compound, method, heat of formation [eV atom⁻¹], lab value
orthopyroxene MgGeO3, HSE, -2.21, MgGeO3 (phase not stated): formation enthalpy = -1208.3 kJ/mol (298 K)
M-fergusonite TbNbO4, r²SCAN, -3.48, -